{"compound": "cubic Ba2PbTiO6", "space_group": "Fm-3m, #225", "system": "+2% equibiaxial strain in (001)", "method": "PET-OMAD-S (machine-learned potential)", "volume [Å³ per atom]": 14.4}
{"compound": "C40 moly disilicide", "method": "M06-SX", "theoretical smallest direct gap [eV]": 1.367}